Calculated properties

We ran DFT-r2SCAN on CrBe2C2 [P6_3/mmc, hexagonal] (non-spin-polarized) and found that its calculated energy gap is 0.00 eV.
When TlCuTe [Pnma, orthorhombic] is calculated with r2SCAN+rVV10, the calculated energy gap is 0.30 eV.